DFT results

Within WC, hexagonal GeN$_2$SiV$_4$ (space group P$\bar{6}$m2, hexagonal) (remark: doubtful: it includes the strain energy of another functional's geometry) is found to have a ΔE$_f$ of -0.85 eV atom⁻¹. YScZn2 (space group Fm-3m) was studied in vdW-DF3-opt2, where its ΔE$_f$ equals -0.38 eV atom⁻¹. cubic Ta-W-Ti compound Ta$_2$WTi (space group Fm$\bar{3}$m, cubic) was studied in HSE06 hybrid DFT, where its ΔE$_f$ equals 0.01 eV atom⁻¹. Within PET-OMat-S+D3(BJ) (machine-learned potential), rhombohedral magnesium lead tin sulfide Mg$_2$Pb$_2$SnS$_5$ (space group R3m, rhombohedral) is found to have a ΔE$_f$ of -0.96 eV atom⁻¹. Within DFT (PBEsol), hexagonal BBaCdFO$_3$ (space group P$\bar{6}$, hexagonal) is found to have a ΔE$_f$ of -2.49 eV atom⁻¹. tetragonal Ba-Sn-Pd compound BaSn$_3$Pd (space group I4mm, tetragonal) was studied in PET-OMat-S (machine-learned potential), where its ΔE$_f$ equals -0.64 eV atom⁻¹. monoclinic lithium copper oxide Li$_5$CuO$_4$ (space group C2/m, monoclinic) was studied in DFT (PBEsol), where its ΔE$_f$ equals -1.61 eV atom⁻¹. Within r2SCAN meta-GGA, monoclinic AlIn$_3$N$_2$P$_2$ (space group Cm, monoclinic) is found to have a ΔE$_f$ of -0.28 eV atom⁻¹. tetragonal BeCa$_3$N$_2$O (space group P4/mmm, tetragonal) was studied in MACE-MPA-0 (machine-learned potential), where its ΔE$_f$ equals -1.58 eV atom⁻¹. orthorhombic NaSSeY (space group Cmmm, orthorhombic) was studied in MACE-MPA-0 (machine-learned potential), where its ΔE$_f$ equals -1.68 eV atom⁻¹. tetragonal OSbYZn (space group P4/nmm, tetragonal) was studied in DFT (PBEsol), where its ΔE$_f$ equals -1.73 eV atom⁻¹. orthorhombic rubidium magnesium copper selenide RbMgCuSe$_2$ (space group Cmme, orthorhombic) was studied in r²SCAN+SOC, where its ΔE$_f$ equals -1.09 eV atom⁻¹.